First-principles data

compound, symmetry, functional, remark, enthalpy of mixing ΔH_mix from the Pmn21 end members RhAsS and RhAsSe [meV/atom]
Rh4As4SeS3, "Cm, No. 8", LDA, doubtful: it includes the strain energy of another functional's geometry, 8.069